Calculated properties

* exchange reaction TaH(CH3O)4(g) + AlH3(g) → TaH2(CH3O)3(g) + AlH2(CH3O)(g): ωB97X-D3(BJ) R_Ta–O (reacting bond in reactant 1) 1.91 Å, Ta–O Mayer bond order in the first reactant (reacting bond) 1.06, Hirshfeld charge q_Ta in reactant 1 0.78 e, length of the reacting Al–H bond in the second reactant 1.59 Å, Mayer bond order of the reacting Al-H bond in the second reactant 0.95, q(Al) (Hirshfeld, second reactant) 0.49 e
* gas-phase formation of Ta(OH)2Br3 and HBr from Ta(OH)Br4 and H2O by protonolysis: ωB97X-D3(BJ) d(Ta–O) of the new bond in the first product 1.88 Å, Mayer bond index for the Ta-O bond formed in the first product 1.25, Ta Hirshfeld charge (first product) 0.64 e, H-Br distance (new bond, second product) 1.42 Å, MBO(H–Br) for the new bond in the second product 0.99